Computed values

scheelite-type KReO₄ by r2SCAN meta-GGA -> electronic permittivity 2.64, ionic permittivity 2.45, refractive index 1.63, birefringence 0.040, reflectance below the gap 0.057, electronic polarisability 8.58 Å³ per formula unit; vs experimental value: refractive index = 1.643 (tetragonal, at 589 nm)